Simulation summary

[MACE-MPA-0 (machine-learned potential)] Ag₆Cu₃Al₂In (C2/m, No. 12): mean atomic volume = 16.2 Å^3/atom
[SCAN+rVV10] ordered Hf₀.₂₅Zr₀.₂₅Ti₀.₅PdCuAl (I4̄2m, No. 121): mean atomic volume = 14.6 Å^3/atom
[r2SCAN] ordered ZrTa₂MoSi₀.₅Ge₁.₅ (C2, No. 5): mean atomic volume = 16.9 Å^3/atom
[PBEsol] KCuS (Cmcm, No. 63): mean atomic volume = 21.0 Å^3/atom
[r2SCAN] Ga₂AlAs₃ (I4̄m2, No. 119): mean atomic volume = 22.8 Å^3/atom
[PBEsol] YLu2AlLa12O4 (Pmm2): mean atomic volume = 25.8 Å^3/atom
[r2SCAN] CaPtPdGe₂ (I4̄m2, No. 119): mean atomic volume = 18.8 Å^3/atom
[rVV10] BaBi₂F₁₂ (P1̄, No. 2): mean atomic volume = 15.0 Å^3/atom